Calculated properties

With r2SCAN+rVV10, we obtain for melt-quenched amorphous HfPbSiOx (Hf:Pb:Si = 83:12:5) (remark: a learned potential made the glass) a high-frequency dielectric constant of 4.29 and a static dielectric constant of 19.3. Calculations on melt-quenched amorphous HfTaOx (Hf:Ta = 78:22) with r2SCAN+rVV10 (remark: a learned potential made the glass) yield a high-frequency dielectric constant of 4.39 and a static dielectric constant of 20.5. With r2SCAN+rVV10, we obtain for melt-quenched amorphous Ge–Te–Se (48 at.% Ge, 12 at.% Te and 40 at.% Se) (remark: a learned potential made the glass) a high-frequency dielectric constant of 12.0 and a static dielectric constant of 23.2. Calculations on melt-quenched amorphous Zn0.42Sn0.27Ge0.18Al0.13Ox with r2SCAN+rVV10 (remark: a learned potential made the glass) yield a high-frequency dielectric constant of 3.79 and a static dielectric constant of 13.1. Calculations on melt-quenched amorphous Al0.53Hf0.29Si0.18Ox with r2SCAN+rVV10 (remark: a learned potential made the glass) yield a high-frequency dielectric constant of 3.18 and a static dielectric constant of 10.7. With r2SCAN+rVV10, we obtain for melt-quenched amorphous ZrTiOx (Zr:Ti = 67:33) (remark: a learned potential made the glass) a high-frequency dielectric constant of 5.01 and a static dielectric constant of 27.3. Calculations on melt-quenched amorphous Ta0.75Ti0.25Ox with r2SCAN+rVV10 (remark: a learned potential made the glass) yield a high-frequency dielectric constant of 4.70 and a static dielectric constant of 23.6. With r2SCAN+rVV10, we obtain for melt-quenched amorphous SiCNH (atomic ratio Si:C:N:H = 33:11:28:28, 2.725 g/cm3) (remark: a learned potential made the glass) a high-frequency dielectric constant of 4.75 and a static dielectric constant of 9.45. With r2SCAN+rVV10, we obtain for melt-quenched amorphous Ge–As–Te (22 at.% Ge, 31 at.% As and 47 at.% Te) (remark: a learned potential made the glass) a high-frequency dielectric constant of 15.2 and a static dielectric constant of 24.8. With r2SCAN+rVV10, we obtain for amorphous Ga91Mg9 oxide (remark: a learned potential made the glass) a high-frequency dielectric constant of 3.49 and a static dielectric constant of 11.0. Calculations on melt-quenched amorphous tin gallium indium oxide (Sn0.58Ga0.35In0.07O1.79) with r2SCAN+rVV10 (remark: a learned potential made the glass) yield a high-frequency dielectric constant of 4.08 and a static dielectric constant of 13.3. With r2SCAN+rVV10, we obtain for amorphous Si54Al46 oxynitride with 41% N (remark: a learned potential made the glass) a high-frequency dielectric constant of 3.21 and a static dielectric constant of 7.67. Calculations on melt-quenched amorphous SiNH (atomic ratio Si:N:H = 65:16:19, 2.004 g/cm3) with r2SCAN+rVV10 (remark: a learned potential made the glass) yield a high-frequency dielectric constant of 10.1 and a static dielectric constant of 12.1. With r2SCAN+rVV10, we obtain for melt-quenched amorphous silicon aluminum boron lanthanum oxynitride (Si0.31Al0.29B0.29La0.11O0.694N0.641) (remark: a learned potential made the glass) a high-frequency dielectric constant of 3.44 and a static dielectric constant of 9.05. With r2SCAN+rVV10, we obtain for melt-quenched amorphous hafnium tellurium oxide (Hf/(Hf+Te) = 0.1) (remark: a learned potential made the glass) a high-frequency dielectric constant of 4.54 and a static dielectric constant of 19.5. Calculations on melt-quenched amorphous Si0.56Ge0.25Zn0.12Ti0.07Ox with r2SCAN+rVV10 (remark: a learned potential made the glass) yield a high-frequency dielectric constant of 2.44 and a static dielectric constant of 5.60.